DFT results

optB88-vdW on rev-vdW-DF2 geometries run on clean Cu(111), ordered monolayer of the alcohol C12H26O (R-OH → RO* + ½ H2, R = dodecyl), 3.64 molecules per nm², 1 per cell (remark: not checked against measurements; noisy by about 0.05 eV) finished: WF of the uncoated surface = 5.08 eV
optB88-vdW on rev-vdW-DF2 geometries run on clean W(110), ordered monolayer of the alkyne C8H6 (R-C≡CH → RCC* + ½ H2, R = phenyl), 4.04 molecules per nm², 2 per cell (remark: not checked against measurements; noisy by about 0.05 eV) finished: WF of the uncoated surface = 5.07 eV